1. hexagonal boron nitride, vacant boron site neighboring hydrogen at an interstitial site, at the measured lattice, charge 0, spin 1, about C2v symmetry, nucleus: B with 3 N at 1.40 to 1.45 Å, 1.4 Å from the atom with the most spin, mean of 2 alike, the higher in isotropic coupling's size of 2 such: HSE06 (remark: in a test radical the isotropic part was over 25% off the all-electron value) smallest-magnitude principal value of the ¹¹B hyperfine tensor -0.28 MHz, intermediate-magnitude principal value of the ¹¹B hyperfine tensor -8.91 MHz, ¹¹B hyperfine tensor eigenvalue of largest magnitude -12.4 MHz, core-polarization contribution to the ¹¹B isotropic hyperfine coupling constant 0.15 MHz
2. alpha-quartz SiO2 [P3221], B on Si's site next to Mg on Si's site, charge 0, spin 1/2, about C1 symmetry, nucleus: B with 3 O at 1.35 to 1.38 Å, part of the defect, 3.04 Å from the atom with the most spin: HSE06 (remark: in a test radical the isotropic part was over 25% off the all-electron value) smallest-magnitude principal value of the ¹¹B hyperfine tensor -0.75 MHz, intermediate-magnitude principal value of the ¹¹B hyperfine tensor -0.84 MHz, ¹¹B hyperfine tensor eigenvalue of largest magnitude 1.32 MHz, core-polarization contribution to the ¹¹B isotropic hyperfine coupling constant 0.02 MHz
3. diamond cubic Si [Fd-3m], B on Si's site next to interstitial Mn, charge +1, spin 5/2, about C3v symmetry, nucleus: B with 4 Si at 2.09 to 2.18 Å and 1 Mn at 2.21 Å, part of the defect, 2.21 Å from the atom with the most spin: HSE06 (remark: in a test radical the isotropic part was over 25% off the all-electron value) smallest-magnitude principal value of the ¹¹B hyperfine tensor -4.15 MHz, intermediate-magnitude principal value of the ¹¹B hyperfine tensor -6.80 MHz, ¹¹B hyperfine tensor eigenvalue of largest magnitude -6.80 MHz, core-polarization contribution to the ¹¹B isotropic hyperfine coupling constant -0.89 MHz
4. 4H-silicon carbide, boron substitutional on carbon neighboring a boron substitutional on carbon, 4H polytype, charge -1, spin 1/2, on the quasi-cubic site of C and the quasi-cubic site of C, about Cs symmetry, nucleus: B with 4 Si at 1.92 to 1.96 Å, part of the defect and with the most spin, mean of 2 alike: HSE06 (remark: in a test radical the isotropic part was over 25% off the all-electron value) smallest-magnitude principal value of the ¹¹B hyperfine tensor 4.48 MHz, intermediate-magnitude principal value of the ¹¹B hyperfine tensor 5.34 MHz, ¹¹B hyperfine tensor eigenvalue of largest magnitude 55.5 MHz, core-polarization contribution to the ¹¹B isotropic hyperfine coupling constant -22.0 MHz
5. wurtzite gallium nitride, boron substitutional on gallium neighboring a boron substitutional on gallium, charge +1, spin 1/2, about C1 symmetry, nucleus: B with 3 N at 1.52 to 1.53 Å, part of the defect, 2.92 Å from the atom with the most spin: HSE06 (remark: in a test radical the isotropic part was over 25% off the all-electron value) smallest-magnitude principal value of the ¹¹B hyperfine tensor -0.94 MHz, intermediate-magnitude principal value of the ¹¹B hyperfine tensor -1.04 MHz, ¹¹B hyperfine tensor eigenvalue of largest magnitude 1.14 MHz, core-polarization contribution to the ¹¹B isotropic hyperfine coupling constant 0.53 MHz